DFT results

With revPBE, we obtain for Na2Al2SiSb [P4mm] (remark: doubtful: it includes the strain energy of another functional's geometry) a formation energy per atom of -0.14 eV/atom.

Calculations on ZrTaB2 [P4/mmm, tetragonal] with MACE-MPA-0 (machine-learned potential) yield a formation energy per atom of -0.52 eV/atom.

With r2SCAN+rVV10, we obtain for CdGeO2 [P4/nmm, tetragonal] a formation energy per atom of -0.94 eV/atom.

With DFT-PBE, we obtain for LiTlBr2 [P4/mmm] a formation energy per atom of -1.08 eV/atom.

With PBE+D3, we obtain for As2Si3O9 [P63/m] a formation energy per atom of -2.09 eV/atom.

Calculations on ZrWGe2 [Pmmn] with DFT-PBE (remark: doubtful: it includes the strain energy of another functional's geometry) yield a formation energy per atom of -0.04 eV/atom.

Calculations on As2Sb2SeTe5 [Pm, monoclinic] with DFT-PBE yield a formation energy per atom of -0.06 eV/atom.

With MACE-MPA-0 (machine-learned potential), we obtain for SrCdAlSi2 [P3m1] a formation energy per atom of -0.16 eV/atom.